Computed values

At the r2SCAN meta-GGA level, a (11-20) slab of ordered Si0.5Ge0.25Sn0.25 in R3m (H-passivated thin film, t = 6.1 Å) shows an electron affinity (EA) of 3.24 eV. According to r2SCAN meta-GGA, ε-FeSi-type NiSi has a DOS near EF (about ±0.2 eV) of 0.308 states/eV per atom. At the DFT-LDA level, a two-dimensional crystal of GeSc2Te4 shows a valence band maximum below the vacuum level of 5.55 eV. According to r2SCAN+D3(BJ), a two-dimensional crystal of 1T'-TaTe2 (2 monolayers) has a mean nearest-neighbour distance of 2.738 angstrom, a thickness t measured between outermost atomic centres of 10.80 angstrom and an avg. interlayer spacing of 6.781 angstrom. At the HSE06+D3(BJ) level, a two-dimensional crystal of ordered AlSe0.5S0.5 in R3m (2 monolayers) (remark: doubtful) shows a valence band maximum below the vacuum level of 6.31 eV. According to DFT (PBE), a (110) slab of LiPd2Cu in Fm-3m (8.5 Å thick film) has a mean nearest-neighbour distance of 2.569 angstrom, a height difference between the highest and lowest nuclei in the film of 6.915 angstrom and a shortest interatomic distance d_min of 2.531 angstrom. At the EAM (force field) level, Co3Al4 in Cm shows a frequency of the lowest Γ-point optical mode (negative values denote imaginary frequencies) of 96.66 1/cm. According to WC, ZrCuSiAs in P4/nmm has a DOS near EF (about ±0.4 eV) of 0.208 states/eV per atom. At the DFT-LDA level, a (110) slab of zinc-blende AlP in F-43m (7.7 Å thick film) shows a valence band maximum below the vacuum level of 5.94 eV. According to DFT (PBEsol), Mg2CdZnS3O in Pm (remark: doubtful) has a relative permittivity εr (electronic contribution, averaged over directions) of 5.085 and a polarization-averaged long-wavelength refractive index of 2.255. According to MACE-MPA-0 (machine-learned potential), a (001) slab of Mo2C in Pbcn (7.8 Å thick film) has a surface formation energy of 3.24 J m⁻². According to DFT-LDA, a (001) slab of ordered GaP0.5As0.5 in C2/m (20.0 Å thick film) has a work function Φ of 4.66 eV. According to optB88-vdW, a two-dimensional crystal of MnBi2Te4 in R-3m (2 monolayers) has a largest atomic spin magnetic moment of 4.280 Bohr magnetons. According to PET-OMat-S (machine-learned potential), a neutral missing platinum atom (V_Pt) in PtGe2 in Pnnm (in the germanium-rich limit, using a cell of 24 atoms) has a ΔEf of 1.30 eV. At the DFT (PBEsol) level, Zn substituting for Pt (6-fold site) in BaPt5 in P6/mmm (10% Zn) (remark: doubtful: the average over energy may be far from the value at the Fermi level itself, and can even change the other way) shows a DOS near EF (about ±0.4 eV) of 0.638 states/eV per atom. According to r2SCAN meta-GGA, a (100) slab of In3PAsSb in Imm2 (4.4 Å thick film) has a valence band maximum below the vacuum level of 4.96 eV.